Simulation summary

## WSeS (C2/m)
r2SCAN+D3(BJ) results
energy relative to the C2/m order with 65% unlike pairs: 10.25 meV/atom